HfO2(010) [Pbca] on top of trigonal CaSb2O6(10-12) was studied in r2SCAN+rVV10 with HSE06 band edges, where its barrier height for holes going from HfO2 to CaSb2O6 equals -0.410 eV and its barrier height for electrons going from CaSb2O6 to HfO2 equals 0.796 eV.
P21/c TaON(11-1) on Pm-3m KHgF3(100) was studied in r2SCAN+rVV10 with HSE06 band edges, where its barrier height for holes going from TaON to KHgF3 equals 1.15 eV and its barrier height for electrons going from KHgF3 to TaON equals 2.06 eV.
ε-ZnO2H2(101) on top of rhombohedral Al2O3(01-12), lattice match 2 was studied in r2SCAN+rVV10 with HSE06 band edges, where its barrier height for holes going from ZnO2H2 to Al2O3 equals -0.312 eV and its barrier height for electrons going from Al2O3 to ZnO2H2 equals -3.59 eV.
cubic KMgF3(100) on top of cubic BaO(100) was studied in r2SCAN+rVV10 with HSE06 band edges, where its barrier height for holes going from KMgF3 to BaO equals -3.96 eV and its barrier height for electrons going from BaO to KMgF3 equals 2.61 eV.
Within r2SCAN+rVV10 with HSE06 band edges, trigonal CaMg2N2(0001) on top of cubic BaSnO3(100) is found to have a barrier height for holes going from CaMg2N2 to BaSnO3 of 2.18 eV and a barrier height for electrons going from BaSnO3 to CaMg2N2 of 2.90 eV.
Within r2SCAN+rVV10 with HSE06 band edges, rock-salt LuN(100) on top of tetragonal AlInP2(100) [zincblende (110)] is found to have a barrier height for holes going from LuN to AlInP2 of -0.268 eV and a barrier height for electrons going from AlInP2 to LuN of -1.39 eV.
spinel Mg2GeO4(110) on top of cubic BAs(110) was studied in r2SCAN+rVV10 with HSE06 band edges, where its barrier height for holes going from Mg2GeO4 to BAs equals -2.32 eV and its barrier height for electrons going from BAs to Mg2GeO4 equals 1.17 eV.
Pbam PbZrO3(001) on Fm-3m CaSe(100) was studied in r2SCAN+rVV10 with HSE06 band edges, where its barrier height for holes going from PbZrO3 to CaSe equals -1.72 eV and its barrier height for electrons going from CaSe to PbZrO3 equals -1.03 eV.